Calculated properties

- amorphous Ga2O3, Ga atom (bonded to 5 O; 3.92 Å from the defect) at an O vacancy (charge 0; the missing O was bonded to 4 Ga; nearest metals Ga at 1.5 Å, Ga at 1.8 Å, Ga at 2.3 Å, Ga at 2.3 Å and Ga at 3.4 Å): HSE06 on r2SCAN geometries (remark: such values missed their lab check; a learned potential made the glass) ⁷¹Ga quadrupolar coupling constant C_Q 17.9 MHz
- amorphous In-Ga-Zn-O (In:Ga:Zn = 1:3:2), Ga atom (bonded to 4 O; 3.18 Å from the defect) at interstitial H (charge +1; as a hydroxyl; nearest metals Zn at 2.5 Å, In at 2.7 Å, Zn at 2.8 Å, Ga at 3.0 Å and Zn at 3.0 Å): HSE06 on r2SCAN geometries (remark: such values missed their lab check; a learned potential made the glass) ⁷¹Ga quadrupolar coupling constant C_Q -20.0 MHz
- amorphous InGaZnO$_4$ with a low mass density of 5.53 g cm⁻³, Ga atom (bonded to 4 O at 1.78 to 1.97 Å), defect-free, quenched sample 8: DFT (r2SCAN) (remark: such values missed their lab check; a learned potential made the glass; the sign means little, as η is near 1) ⁷¹Ga quadrupolar coupling constant C_Q -21.4 MHz, EFG asymmetry parameter η 0.92
- amorphous In-Ga-Zn oxide (In:Ga:Zn = 2:1:1), Ga atom (bonded to 4 O; 2.87 Å from the defect) at an O vacancy holding two H (charge +2; as one H on metal and a hydroxyl; the missing O was bonded to 3 In; nearest metals In at 1.9 Å, In at 2.1 Å, In at 2.3 Å, In at 3.1 Å and Ga at 3.3 Å): LAK on r2SCAN geometries (remark: such values missed their lab check; a learned potential made the glass) ⁷¹Ga quadrupolar coupling constant C_Q 10.6 MHz
- amorphous In-Ga-Zn oxide (In:Ga:Zn = 3:1:1), Ga atom (bonded to 5 O; 3.70 Å from the defect) at an O vacancy holding one H (charge +1; as H on metal; the missing O was bonded to 1 In and 3 Zn; nearest metals Zn at 2.0 Å, Zn at 2.1 Å, Zn at 2.4 Å, In at 2.5 Å and In at 3.0 Å): DFT (r2SCAN) (remark: such values missed their lab check; a learned potential made the glass) ⁷¹Ga quadrupolar coupling constant C_Q 14.9 MHz, EFG asymmetry parameter η 0.59
- amorphous In-Ga oxide (In:Ga = 1:2), Ga atom (with a share of the trapped electrons; neighbours O at 1.89, 1.90 and 1.95 Å; nearest metal In at 2.62 Å; 3.42 Å from the defect) at interstitial H (charge -1; as a hydroxyl; nearest metals Ga at 2.3 Å, Ga at 2.6 Å, Ga at 2.7 Å, In at 2.8 Å and Ga at 3.1 Å): HSE06 on r2SCAN geometries (remark: such values missed their lab check; a learned potential made the glass; metals trap two of the electrons, and in HSE06 such forms are almost never as stable as charge +1; includes a lasting rearrangement of the glass) ⁷¹Ga quadrupolar coupling constant C_Q -28.5 MHz, EFG asymmetry parameter η 0.39
- amorphous indium gallium oxide with an atomic In:Ga ratio of 1:1, Ga atom (bonded to 5 O at 1.89 to 2.14 Å), defect-free, quenched sample 4: r2SCAN with semicore states (remark: such values missed their lab check; a learned potential made the glass) ⁷¹Ga quadrupolar coupling constant C_Q -19.6 MHz
- amorphous In-Ga-Zn-O (In:Ga:Zn = 1:2:1), Ga atom (bonded to 5 O; 3.38 Å from the defect) at interstitial H (charge -1; as a hydroxyl; nearest metals Ga at 2.5 Å, Ga at 2.6 Å, Ga at 2.6 Å, In at 2.7 Å and Ga at 3.4 Å): LAK on r2SCAN geometries (remark: such values missed their lab check; a learned potential made the glass; metals trap two of the electrons, and in HSE06 such forms are almost never as stable as charge +1; includes a lasting rearrangement of the glass) ⁷¹Ga quadrupolar coupling constant C_Q 8.5 MHz
- amorphous gallium zinc oxide with an atomic Ga:Zn ratio of 1:1, Ga atom (bonded to 4 O; 2.68 Å from the defect) at an O vacancy holding one H (charge +1; as H on metal; the missing O was bonded to 3 Ga; nearest metals Ga at 1.7 Å, Ga at 2.0 Å, Ga at 2.7 Å, Zn at 3.2 Å and Zn at 3.2 Å): DFT (r2SCAN) (remark: such values missed their lab check; a learned potential made the glass) ⁷¹Ga quadrupolar coupling constant C_Q 20.6 MHz, EFG asymmetry parameter η 0.45
- amorphous In-Ga-Zn oxide (In:Ga:Zn = 3:2:1), Ga atom (bonded to 4 O; 3.93 Å from the defect) (the lower in coupling of 2 such) at an O vacancy holding one H (charge +1; as H on metal; the missing O was bonded to 3 In and 1 Ga; nearest metals Ga at 2.1 Å, In at 2.2 Å, In at 2.3 Å, In at 2.6 Å and Zn at 3.6 Å): HSE06 on r2SCAN geometries (remark: such values missed their lab check; a learned potential made the glass) ⁷¹Ga quadrupolar coupling constant C_Q 25.1 MHz
- amorphous In-Ga-Zn-O (In:Ga:Zn = 2:2:1), Ga atom (bonded to 4 O; 3.03 Å from the defect) at interstitial H (charge -1; as a hydroxyl; nearest metals In at 2.6 Å, In at 2.8 Å, In at 2.9 Å, Ga at 3.0 Å and In at 3.1 Å): HSE06 on r2SCAN geometries (remark: such values missed their lab check; a learned potential made the glass; the structure isn't a minimum in HSE06; metals trap two of the electrons, and in HSE06 such forms are almost never as stable as charge +1; includes a lasting rearrangement of the glass) ⁷¹Ga quadrupolar coupling constant C_Q 12.6 MHz
- amorphous In-Ga-Zn-O (In:Ga:Zn = 3:1:2), Ga atom (bonded to 4 O at 1.82 to 1.94 Å), defect-free, quenched sample 4: LAK on r2SCAN geometries (remark: such values missed their lab check; a learned potential made the glass) ⁷¹Ga quadrupolar coupling constant C_Q 20.4 MHz
- amorphous In-Ga-Zn oxide (In:Ga:Zn = 1:4:1), Ga atom (neighbours O at 1.83, 1.85 and 1.86 Å; H at 1.70 Å; nearest metal Ga at 2.99 Å; 1.7 Å from the defect) at an O vacancy holding one H (charge +1; as H on metal; the missing O was bonded to 1 In and 2 Ga; nearest metals Ga at 1.7 Å, Ga at 1.9 Å, In at 2.2 Å, Ga at 3.4 Å and In at 3.4 Å): DFT (r2SCAN) (remark: such values missed their lab check; a learned potential made the glass) ⁷¹Ga quadrupolar coupling constant C_Q -25.8 MHz, EFG asymmetry parameter η 0.70
- amorphous indium gallium oxide with an atomic In:Ga ratio of 2:1, Ga atom (bonded to 5 O; to 4 O without the defect; 2.52 Å from the defect) at interstitial H (charge +1; as a hydroxyl; nearest metals Ga at 2.3 Å, Ga at 2.5 Å, In at 2.7 Å, In at 3.1 Å and In at 3.3 Å): HSE06 on r2SCAN geometries (remark: such values missed their lab check; a learned potential made the glass; includes a lasting rearrangement of the glass; the sign means little, as η is near 1) ⁷¹Ga quadrupolar coupling constant C_Q 10.7 MHz
- amorphous gallium zinc oxide with an atomic Ga:Zn ratio of 5:1, Ga atom (bonded to 5 O at 1.82 to 2.17 Å), defect-free, quenched sample 1: r2SCAN with semicore states (remark: such values missed their lab check; a learned potential made the glass) ⁷¹Ga quadrupolar coupling constant C_Q -18.7 MHz
- amorphous gallium zinc oxide with an atomic Ga:Zn ratio of 2:1, Ga atom (bonded to 4 O; 3.31 Å from the defect) at an O vacancy holding one H (charge +1; as H on metal; the missing O was bonded to 3 Ga; nearest metals Ga at 1.8 Å, Ga at 2.0 Å, Ga at 2.3 Å, Ga at 3.3 Å and Zn at 3.4 Å): HSE06 on r2SCAN geometries (remark: such values missed their lab check; a learned potential made the glass) ⁷¹Ga quadrupolar coupling constant C_Q 19.3 MHz
- amorphous In-Ga-Zn-O (In:Ga:Zn = 2:3:1), Ga atom (bonded to 5 O at 1.86 to 2.13 Å), defect-free, quenched sample 1: DFT (r2SCAN) (remark: such values missed their lab check; a learned potential made the glass) ⁷¹Ga quadrupolar coupling constant C_Q -21.2 MHz, EFG asymmetry parameter η 0.79
- amorphous indium gallium oxide with an atomic In:Ga ratio of 1:5, Ga atom (bonded to 5 O; 3.27 Å from the defect) at interstitial H (charge -1; as H on metal; nearest metals Ga at 1.6 Å, Ga at 2.6 Å, Ga at 3.1 Å, Ga at 3.2 Å and Ga at 3.3 Å): HSE06 on r2SCAN geometries (remark: such values missed their lab check; a learned potential made the glass; usually not the lowest form at this charge) ⁷¹Ga quadrupolar coupling constant C_Q 17.5 MHz